First-principles data

1. orthorhombic CaLaIn₄ [Imm2], -3% uniaxial strain along [100]: PBEsol density of electronic states g(E) within roughly 0.2 eV on either side of the Fermi level 0.540 states/eV per atom, strain-induced change in total energy 5.173 meV atom⁻¹, uniaxial stress σ (positive in tension) -2.069 GPa
2. tetragonal TiCoSb [P4/nmm]: LDA density of electronic states g(E) within roughly 0.2 eV on either side of the Fermi level 0.542 states/eV per atom
3. tetragonal CaCo₂SiGa [I4mm]: HSE06 density of electronic states g(E) within roughly 0.2 eV on either side of the Fermi level 0.300 states/eV per atom
4. L12 Pt3Ag [Pm-3m]: rVV10 (remark: doubtful) density of electronic states g(E) within roughly 0.2 eV on either side of the Fermi level 1.003 states/eV per atom